Cr2Te4O11 [P21/c] by r2SCAN+U → band-gap shift per unit pressure -35.5 meV/GPa, calculated volume deformation potential of the band gap aV 2.04 eV, calculated aV (lowest direct gap) 2.07 eV, slope of ln(magnetic moment) vs. ln(volume) 0.08, inverse volume compressibility 57.3 GPa
monoclinic Cs2BaThS4 [P2/m] by r2SCAN+rVV10 → band-gap shift per unit pressure -35.1 meV/GPa, calculated volume deformation potential of the band gap aV 1.31 eV, calculated aV (lowest direct gap) 1.59 eV, inverse volume compressibility 37.4 GPa
MnAl2Te4 [P-42m] by r2SCAN+rVV10 → band-gap shift per unit pressure -59.2 meV/GPa, calculated volume deformation potential of the band gap aV 2.13 eV, calculated aV (lowest direct gap) 1.74 eV, slope of ln(magnetic moment) vs. ln(volume) 0.06, inverse volume compressibility 36.0 GPa
MgZn(TeO3)2 [C2/c] by r²SCAN → band-gap shift per unit pressure -68.2 meV/GPa, calculated volume deformation potential of the band gap aV 3.37 eV, calculated aV (lowest direct gap) 3.79 eV, inverse volume compressibility 49.4 GPa
C14H8CuN6O2 [P-1] by r2SCAN+rVV10 → band-gap shift per unit pressure -66.5 meV/GPa, calculated volume deformation potential of the band gap aV 0.98 eV, calculated aV (lowest direct gap) 0.99 eV, inverse volume compressibility 14.8 GPa
Sr3SbBO3 [P63/mmc] by r²SCAN → band-gap shift per unit pressure 27.8 meV/GPa, calculated volume deformation potential of the band gap aV -1.56 eV, calculated aV (lowest direct gap) -0.80 eV, inverse volume compressibility 56.1 GPa
monoclinic Ag2TeSe2S [Cc] by r2SCAN+rVV10 → band-gap shift per unit pressure -427 meV/GPa, calculated volume deformation potential of the band gap aV 4.70 eV, inverse volume compressibility 11.0 GPa
Ca7TaSi2N9 [P21/m] by r²SCAN → band-gap shift per unit pressure -2.1 meV/GPa, calculated volume deformation potential of the band gap aV 0.23 eV, calculated aV (lowest direct gap) 0.23 eV, inverse volume compressibility 108 GPa